Relaxed structures from a DFT study of interstitial V at the Lomer edge dislocation in Si (Fd-3m)

They can include metastable forms and reference structures, such as a clean host or a free molecule. Learned potentials proposed many of the starting structures, and made any amorphous part.

The defect in the dipole's cell (Si560V, net moment 3 μB), relaxed in r2SCAN:
561
Lattice="19.118 -19.3038 -1.9265 19.1181 19.3038 1.9234 0 0 15.3992" pbc="T T T"
Si 19.214 -17.243 -0.002
Si 21.227 -15.859 -0.002
Si 17.4 -15.84 -0.003
Si 15.887 -11.693 0.001
Si 19.627 -11.739 -0.001
Si 23.471 -11.72 -0.001
Si 12.121 -11.573 0.001
Si 14.043 -10.306 0
Si 17.775 -10.327 0
Si 21.548 -10.341 -0.002
Si 25.449 -10.35 0
Si 8.277 -6.479 0
Si 12.112 -6.479 -0.001
Si 15.817 -6.317 -0.001
Si 19.517 -6.196 -0.002
Si 23.384 -6.157 0
Si 27.349 -5.998 0.015
Si 31.294 -6.019 0
Si 10.194 -5.241 -0.001
Si 6.497 -5.027 -0.001
Si 13.892 -5.028 -0.001
Si 17.564 -4.817 -0.001
Si 21.375 -4.801 0
Si 25.268 -4.719 0.008
Si 33.371 -4.738 -0.006
Si 29.334 -4.547 0.003
Si 9.003 -1.244 -0.001
Si 11.382 -1.245 -0.001
Si 5.423 -0.762 -0.001
Si 14.96 -0.762 -0.002
Si 1.562 -0.705 -0.002
Si 18.821 -0.703 -0.003
Si 22.683 -0.658 -0.005
Si 35.936 -0.662 -0.008
Si 26.593 -0.512 0.005
Si 32.005 -0.549 -0.007
Si 18.88 -18.586 1.924
Si 17.584 -14.487 1.924
Si 21.402 -14.489 1.924
Si 19.533 -13.105 1.924
Si 23.4 -13.124 1.923
Si 15.818 -13.009 1.925
Si 10.194 -9.022 1.924
Si 14.044 -9.02 1.924
Si 17.775 -8.99 1.924
Si 21.545 -8.951 1.923
Si 25.449 -8.914 1.925
Si 29.318 -8.901 1.927
Si 8.265 -7.754 1.925
Si 12.123 -7.754 1.924
Si 15.885 -7.63 1.924
Si 19.616 -7.564 1.923
Si 23.46 -7.56 1.923
Si 27.376 -7.456 1.93
Si 10.193 -3.995 1.925
Si 6.593 -3.726 1.925
Si 13.794 -3.727 1.924
Si 17.359 -3.461 1.924
Si 21.159 -3.432 1.924
Si 33.591 -3.353 1.916
Si 25.056 -3.328 1.932
Si 29.552 -3.129 1.932
Si 8.508 -2.478 1.924
Si 11.878 -2.479 1.925
Si 5.005 -2.096 1.925
Si 15.38 -2.095 1.924
Si 19.156 -2.045 1.924
Si 22.983 -2.012 1.921
Si 35.649 -2.016 1.919
Si 31.728 -1.923 1.914
Si 7.944 1.903 1.924
Si 12.436 1.902 1.924
Si 3.95 2.029 1.925
Si 16.427 2.031 1.922
Si 20.276 2.066 1.921
Si 34.538 2.099 1.92
Si 24.023 2.156 1.883
Si 27.611 2.424 1.934
Si 30.982 2.428 1.933
Si 10.189 3.124 1.924
Si 6.051 3.354 1.924
Si 14.327 3.353 1.924
Si 18.266 3.447 1.923
Si 22.06 3.505 1.908
Si 25.697 3.7 1.928
Si 32.906 3.689 1.932
Si 29.296 3.951 1.939
Si 8.258 7.503 1.926
Si 12.127 7.5 1.925
Si 16.035 7.577 1.922
Si 19.872 7.571 1.922
Si 23.614 7.616 1.923
Si 27.38 7.733 1.924
Si 14.059 8.944 1.921
Si 10.194 8.95 1.927
Si 17.954 8.963 1.922
Si 21.726 8.98 1.923
Si 25.459 9.001 1.923
Si 29.311 9 1.924
Si 23.69 12.988 1.922
Si 16.134 13.135 1.92
Si 19.993 13.105 1.922
Si 18.135 14.498 1.923
Si 21.943 14.486 1.923
Si 26.808 -1.772 1.989
Si 21.227 -15.859 3.849
Si 15.887 -11.693 3.848
Si 19.627 -11.739 3.849
Si 23.471 -11.721 3.848
Si 12.121 -11.573 3.848
Si 25.449 -10.351 3.848
Si 14.043 -10.306 3.849
Si 17.775 -10.327 3.849
Si 21.548 -10.341 3.848
Si 12.112 -6.479 3.849
Si 15.816 -6.317 3.849
Si 19.515 -6.197 3.849
Si 23.383 -6.161 3.848
Si 27.359 -5.999 3.849
Si 31.348 -6.032 3.848
Si 10.195 -5.241 3.85
Si 13.891 -5.027 3.849
Si 17.562 -4.816 3.849
Si 21.372 -4.801 3.849
Si 25.263 -4.723 3.849
Si 33.407 -4.731 3.848
Si 29.392 -4.607 3.849
Si 9.002 -1.245 3.85
Si 14.953 -0.762 3.849
Si 18.803 -0.702 3.849
Si 22.643 -0.661 3.849
Si 35.951 -0.664 3.848
Si 32.042 -0.573 3.848
Si 26.31 -0.431 3.848
Si 7.554 0.552 3.85
Si 12.826 0.552 3.85
Si 16.752 0.679 3.849
Si 20.605 0.724 3.849
Si 34.143 0.77 3.848
Si 24.331 0.905 3.847
Si 28.081 1.138 3.849
Si 30.496 1.153 3.849
Si 10.191 4.586 3.85
Si 6.174 4.753 3.85
Si 14.207 4.751 3.85
Si 18.096 4.817 3.849
Si 21.902 4.838 3.849
Si 25.603 5.009 3.848
Si 33.008 5.002 3.848
Si 29.307 5.217 3.848
Si 8.232 6.053 3.85
Si 12.15 6.051 3.85
Si 16.1 6.178 3.849
Si 19.957 6.211 3.849
Si 23.677 6.304 3.849
Si 27.388 6.456 3.848
Si 31.227 6.454 3.848
Si 17.965 10.349 3.848
Si 21.732 10.315 3.848
Si 25.462 10.285 3.848
Si 14.07 10.375 3.846
Si 16.054 11.736 3.846
Si 19.892 11.74 3.848
Si 23.621 11.675 3.848
Si 12.152 11.833 3.847
Si 22.146 15.842 3.848
Si 18.351 15.864 3.848
Si 20.348 17.254 3.848
Si 19.214 -17.243 3.85
Si 17.4 -15.84 3.85
Si 8.278 -6.479 3.85
Si 6.5 -5.027 3.85
V 28.621 -1.801 3.854
Si 11.381 -1.246 3.85
Si 5.426 -0.762 3.85
Si 1.569 -0.705 3.85
Si 3.623 0.675 3.85
Si 26.803 -1.769 5.708
Si 18.872 -18.587 5.777
Si 17.584 -14.486 5.775
Si 21.402 -14.488 5.774
Si 19.533 -13.104 5.774
Si 23.4 -13.123 5.774
Si 15.816 -13.01 5.77
Si 10.194 -9.023 5.774
Si 14.044 -9.021 5.774
Si 17.775 -8.991 5.774
Si 21.545 -8.951 5.774
Si 25.449 -8.913 5.772
Si 29.318 -8.901 5.77
Si 8.266 -7.754 5.775
Si 12.123 -7.755 5.774
Si 15.885 -7.63 5.775
Si 19.616 -7.564 5.774
Si 23.459 -7.56 5.773
Si 27.376 -7.457 5.767
Si 10.193 -3.996 5.775
Si 6.593 -3.727 5.776
Si 13.794 -3.727 5.775
Si 17.358 -3.461 5.774
Si 21.157 -3.432 5.773
Si 33.594 -3.353 5.78
Si 25.054 -3.326 5.764
Si 29.56 -3.132 5.767
Si 8.508 -2.478 5.775
Si 11.878 -2.479 5.776
Si 5.006 -2.096 5.776
Si 15.379 -2.095 5.774
Si 19.155 -2.046 5.774
Si 22.981 -2.012 5.777
Si 35.651 -2.017 5.777
Si 31.731 -1.925 5.781
Si 7.943 1.903 5.775
Si 12.436 1.903 5.775
Si 3.95 2.029 5.776
Si 16.427 2.031 5.776
Si 20.276 2.066 5.778
Si 34.537 2.099 5.775
Si 24.024 2.155 5.814
Si 27.611 2.425 5.763
Si 30.981 2.428 5.764
Si 10.19 3.124 5.775
Si 6.051 3.354 5.775
Si 14.327 3.354 5.776
Si 18.266 3.448 5.776
Si 22.06 3.505 5.79
Si 25.696 3.7 5.769
Si 32.906 3.689 5.765
Si 29.296 3.951 5.758
Si 8.258 7.502 5.775
Si 12.128 7.499 5.775
Si 16.034 7.579 5.775
Si 19.872 7.572 5.776
Si 23.614 7.617 5.774
Si 27.38 7.733 5.772
Si 10.196 8.948 5.775
Si 14.059 8.946 5.775
Si 17.953 8.965 5.775
Si 21.726 8.981 5.774
Si 25.459 9.001 5.774
Si 29.311 9 5.772
Si 23.694 12.987 5.774
Si 16.153 13.129 5.774
Si 20.002 13.104 5.774
Si 18.149 14.498 5.774
Si 21.95 14.487 5.774
Si 19.213 -17.243 7.701
Si 21.227 -15.858 7.699
Si 17.4 -15.841 7.7
Si 15.885 -11.696 7.697
Si 19.628 -11.738 7.699
Si 23.472 -11.719 7.698
Si 12.12 -11.578 7.695
Si 14.041 -10.309 7.697
Si 17.773 -10.329 7.698
Si 21.548 -10.34 7.699
Si 25.449 -10.349 7.697
Si 8.277 -6.48 7.701
Si 12.112 -6.48 7.7
Si 15.817 -6.318 7.701
Si 19.516 -6.197 7.7
Si 23.385 -6.156 7.697
Si 27.349 -5.998 7.681
Si 31.295 -6.019 7.698
Si 10.194 -5.242 7.7
Si 6.497 -5.027 7.701
Si 13.892 -5.028 7.7
Si 17.563 -4.818 7.699
Si 21.375 -4.802 7.697
Si 25.268 -4.719 7.688
Si 33.371 -4.738 7.703
Si 29.337 -4.548 7.694
Si 9.003 -1.244 7.7
Si 11.382 -1.245 7.701
Si 5.423 -0.762 7.702
Si 14.96 -0.762 7.7
Si 1.562 -0.705 7.702
Si 18.821 -0.703 7.701
Si 22.683 -0.658 7.703
Si 35.936 -0.661 7.703
Si 26.59 -0.512 7.691
Si 32.005 -0.55 7.703
Si 7.553 0.551 7.701
Si 12.83 0.551 7.7
Si 3.619 0.675 7.702
Si 16.762 0.676 7.7
Si 20.627 0.721 7.7
Si 24.476 0.791 7.713
Si 34.123 0.767 7.702
Si 28.11 1.22 7.7
Si 30.498 1.204 7.696
Si 10.191 4.586 7.7
Si 6.174 4.753 7.7
Si 14.207 4.752 7.701
Si 18.097 4.817 7.702
Si 21.898 4.843 7.714
Si 25.609 5.008 7.693
Si 33.006 4.999 7.69
Si 29.305 5.205 7.686
Si 8.232 6.053 7.7
Si 12.15 6.052 7.7
Si 16.1 6.177 7.701
Si 19.954 6.215 7.707
Si 23.68 6.301 7.696
Si 31.224 6.448 7.691
Si 27.393 6.455 7.695
Si 21.732 10.315 7.7
Si 25.462 10.284 7.699
Si 14.069 10.376 7.703
Si 17.964 10.35 7.702
Si 16.053 11.737 7.703
Si 19.892 11.74 7.701
Si 23.622 11.675 7.699
Si 12.151 11.833 7.703
Si 22.147 15.842 7.7
Si 18.352 15.864 7.701
Si 20.349 17.254 7.7
Si 18.864 -18.589 9.624
Si 17.585 -14.485 9.624
Si 21.403 -14.487 9.624
Si 19.534 -13.104 9.624
Si 23.401 -13.121 9.623
Si 15.82 -13.006 9.624
Si 10.195 -9.025 9.625
Si 14.042 -9.026 9.625
Si 17.773 -8.993 9.624
Si 21.546 -8.949 9.623
Si 25.45 -8.909 9.619
Si 29.312 -8.9 9.62
Si 8.266 -7.756 9.625
Si 12.123 -7.756 9.625
Si 15.883 -7.634 9.625
Si 19.615 -7.566 9.624
Si 23.46 -7.557 9.622
Si 27.377 -7.449 9.615
Si 10.193 -3.995 9.625
Si 6.587 -3.725 9.625
Si 13.8 -3.726 9.625
Si 17.375 -3.46 9.624
Si 21.197 -3.432 9.623
Si 25.144 -3.333 9.62
Si 33.483 -3.338 9.625
Si 29.313 -3.082 9.618
Si 8.506 -2.478 9.625
Si 11.88 -2.479 9.625
Si 4.996 -2.097 9.626
Si 15.39 -2.097 9.624
Si 19.18 -2.049 9.624
Si 23.034 -2.013 9.623
Si 35.589 -2.017 9.624
Si 27.031 -1.878 9.608
Si 31.586 -1.894 9.624
Si 7.943 1.904 9.625
Si 12.438 1.902 9.625
Si 3.949 2.029 9.626
Si 16.433 2.029 9.625
Si 20.286 2.063 9.626
Si 24.07 2.116 9.633
Si 34.535 2.1 9.625
Si 27.616 2.463 9.621
Si 30.997 2.453 9.616
Si 10.191 3.124 9.625
Si 6.051 3.354 9.625
Si 14.33 3.353 9.626
Si 18.273 3.445 9.625
Si 22.09 3.477 9.63
Si 25.694 3.712 9.622
Si 32.918 3.704 9.62
Si 29.31 3.972 9.619
Si 8.258 7.504 9.624
Si 12.127 7.501 9.625
Si 16.034 7.578 9.627
Si 19.87 7.576 9.629
Si 23.617 7.615 9.622
Si 27.384 7.73 9.622
Si 14.059 8.944 9.628
Si 10.194 8.951 9.623
Si 17.952 8.966 9.628
Si 21.729 8.979 9.624
Si 25.462 8.999 9.623
Si 29.312 8.999 9.622
Si 23.691 12.987 9.625
Si 16.134 13.136 9.63
Si 19.994 13.105 9.627
Si 18.136 14.498 9.627
Si 21.944 14.486 9.625
Si 19.213 -17.243 11.547
Si 21.227 -15.858 11.547
Si 17.4 -15.841 11.547
Si 19.628 -11.738 11.548
Si 23.473 -11.717 11.548
Si 21.548 -10.339 11.548
Si 25.451 -10.344 11.548
Si 8.276 -6.479 11.55
Si 12.112 -6.479 11.549
Si 15.818 -6.318 11.548
Si 19.519 -6.197 11.548
Si 23.387 -6.157 11.548
Si 27.347 -6.01 11.548
Si 31.278 -6.016 11.548
Si 10.194 -5.241 11.549
Si 6.495 -5.027 11.55
Si 13.893 -5.028 11.549
Si 17.566 -4.818 11.548
Si 21.379 -4.803 11.548
Si 25.275 -4.726 11.548
Si 33.35 -4.735 11.548
Si 29.311 -4.547 11.548
Si 9.003 -1.244 11.549
Si 11.383 -1.245 11.55
Si 14.964 -0.763 11.549
Si 18.831 -0.705 11.549
Si 22.701 -0.662 11.548
Si 35.92 -0.663 11.547
Si 26.641 -0.541 11.548
Si 31.975 -0.544 11.548
Si 7.552 0.551 11.55
Si 12.832 0.55 11.549
Si 16.768 0.674 11.549
Si 20.638 0.717 11.548
Si 24.505 0.775 11.548
Si 34.11 0.766 11.547
Si 28.114 1.233 11.547
Si 30.499 1.229 11.548
Si 10.191 4.587 11.55
Si 6.175 4.754 11.549
Si 14.207 4.752 11.55
Si 18.099 4.815 11.55
Si 21.909 4.831 11.549
Si 25.606 5.013 11.548
Si 33.011 5.005 11.547
Si 29.312 5.217 11.548
Si 8.233 6.055 11.549
Si 12.149 6.053 11.55
Si 19.961 6.207 11.549
Si 23.679 6.304 11.548
Si 27.393 6.456 11.548
Si 31.23 6.456 11.547
Si 21.733 10.314 11.55
Si 25.463 10.283 11.549
Si 23.622 11.674 11.549
Si 12.139 11.838 11.55
Si 22.13 15.843 11.549
Si 20.324 17.254 11.549
Si 15.885 -11.696 11.552
Si 12.12 -11.579 11.554
Si 14.041 -10.309 11.551
Si 17.774 -10.329 11.55
Si 5.42 -0.762 11.55
Si 1.554 -0.706 11.55
Si 3.615 0.674 11.55
Si 16.102 6.176 11.551
Si 14.062 10.381 11.551
Si 17.96 10.355 11.551
Si 16.047 11.739 11.553
Si 19.891 11.738 11.55
Si 18.309 15.87 11.55
Si 18.872 -18.587 13.471
Si 17.584 -14.486 13.472
Si 21.402 -14.487 13.472
Si 19.534 -13.105 13.472
Si 23.401 -13.122 13.472
Si 15.816 -13.011 13.478
Si 10.194 -9.023 13.474
Si 14.044 -9.021 13.474
Si 17.775 -8.991 13.474
Si 21.546 -8.95 13.473
Si 25.45 -8.91 13.477
Si 29.312 -8.901 13.476
Si 8.265 -7.754 13.474
Si 12.122 -7.755 13.474
Si 15.885 -7.631 13.474
Si 19.616 -7.564 13.473
Si 23.461 -7.557 13.474
Si 27.377 -7.449 13.481
Si 10.193 -3.995 13.474
Si 6.587 -3.725 13.474
Si 13.8 -3.726 13.473
Si 17.375 -3.461 13.473
Si 21.197 -3.432 13.473
Si 25.144 -3.332 13.475
Si 33.483 -3.338 13.471
Si 29.312 -3.082 13.478
Si 8.506 -2.478 13.474
Si 11.88 -2.479 13.474
Si 4.996 -2.097 13.475
Si 15.39 -2.096 13.473
Si 19.18 -2.049 13.473
Si 23.034 -2.013 13.473
Si 35.589 -2.017 13.471
Si 27.031 -1.878 13.488
Si 31.586 -1.894 13.472
Si 7.943 1.904 13.474
Si 12.438 1.902 13.474
Si 3.949 2.029 13.474
Si 16.433 2.029 13.473
Si 20.287 2.062 13.471
Si 24.071 2.115 13.464
Si 34.535 2.1 13.469
Si 27.616 2.463 13.474
Si 30.997 2.454 13.479
Si 10.191 3.124 13.474
Si 6.051 3.355 13.474
Si 14.33 3.353 13.474
Si 18.274 3.444 13.473
Si 22.091 3.476 13.468
Si 25.694 3.712 13.474
Si 32.918 3.704 13.475
Si 29.31 3.972 13.477
Si 8.258 7.505 13.474
Si 12.125 7.502 13.474
Si 16.033 7.579 13.474
Si 19.87 7.575 13.469
Si 23.617 7.614 13.475
Si 27.384 7.73 13.474
Si 14.057 8.946 13.474
Si 10.192 8.953 13.474
Si 17.952 8.965 13.472
Si 21.729 8.978 13.474
Si 25.462 8.998 13.474
Si 29.312 8.998 13.474
Si 23.688 12.988 13.473
Si 16.121 13.142 13.475
Si 19.987 13.108 13.474
Si 18.126 14.499 13.474
Si 21.939 14.486 13.473
Si 7.553 0.551 15.399
Si 12.83 0.551 15.398
Si 3.619 0.675 15.399
Si 16.762 0.676 15.397
Si 20.628 0.72 15.397
Si 24.477 0.79 15.384
Si 34.124 0.767 15.392
Si 28.111 1.221 15.395
Si 30.499 1.205 15.4
Si 10.19 4.587 15.399
Si 6.174 4.754 15.399
Si 14.206 4.752 15.398
Si 18.097 4.816 15.396
Si 21.898 4.843 15.383
Si 25.61 5.007 15.403
Si 33.006 4.998 15.406
Si 29.305 5.205 15.41
Si 8.232 6.055 15.399
Si 12.149 6.053 15.398
Si 16.1 6.176 15.397
Si 19.954 6.214 15.391
Si 23.681 6.3 15.4
Si 31.224 6.448 15.404
Si 27.393 6.455 15.401
Si 21.731 10.315 15.397
Si 25.462 10.285 15.398
Si 14.062 10.381 15.398
Si 17.961 10.351 15.397
Si 16.048 11.737 15.396
Si 19.889 11.739 15.397
Si 23.62 11.675 15.397
Si 12.138 11.838 15.399
Si 22.13 15.843 15.398
Si 18.309 15.869 15.398
Si 20.324 17.254 15.398
